First-principles data

With HSE06 on r²SCAN+rVV10 geometries, we obtain for HfO₂:Ca (Pca2₁, 6.25% cation-site substitution, 3.12% of O sites vacant for charge balance) ((111) film, in-plane biaxial strain +2%, a single quasi-random Hf₃₀Ca₂O₆₂ configuration, best (lowest) unconstrained path found for reversing P in 32 f.u.) a calculated band gap (at the transition state) of 5.2 eV.
With r²SCAN+rVV10, we obtain for a freestanding (1̄11)-oriented monoclinic Hf₀.₅Zr₀.₅O₂ (P21/c) thin film with a thickness of 6 cation layers (alternate hafnium and zirconium planes, bare faces, 2 neodymium in place of hafnium and 1 oxygen vacancy per 44 Å² cell, dopants in the first cation layer from the surface) (remark: not checked against measurements; the k-mesh can miss a band edge; 4f levels left out) an ionisation energy (face near the dopants) of 5.46 eV, an ionisation energy (far face) of 6.83 eV, an electron affinity (face near the dopants) of 1.62 eV, an electron affinity (far face) of 2.99 eV and a calculated band gap (counting any surface states) of 3.8 eV.
With harmonic transition-state theory on r²SCAN+rVV10//rev-vdW-DF2, we obtain for the reaction Co(tmeda)(C2H5)Cl* + H* → Co(tmeda)Cl* + C2H6* on Co(0001) (tmeda: tetramethylethylenediamine) (remark: the same calculation in rev-vdW-DF2 missed its lab check on barriers; a pose with a barely broken bond is lower; its magnetic state may differ from rev-vdW-DF2's; the barrier may be far too high, as the path may not begin at the reactant's lowest pose; further bonds break past the saddle) a log10 of the backward rate constant in s⁻¹ (300 °C, per site at unit coverages) of -8.1.
Calculations on the reaction C2H5* + H* → C2H6(g) (recombinative desorption) at two top atoms that face each other across a trough (Al-C2H5 and N-H) on otherwise clean AlN(101̄0) (simulation cell of area 1.23 nm²) with r²SCAN+rVV10 (remark: the initial surface has a lower form) yield a zero-point correction to the reaction energy (to the separated products) of 0.00 eV.